Calculated properties

[r2SCAN] ScZrAu2 [P4/mmm]: permittivity at 633 nm (ε1) = -4.3, permittivity at 633 nm (ε2) = 8.1
[r2SCAN] Hf5SnSb2 [I4/mcm]: energy of formation = -0.51 eV/atom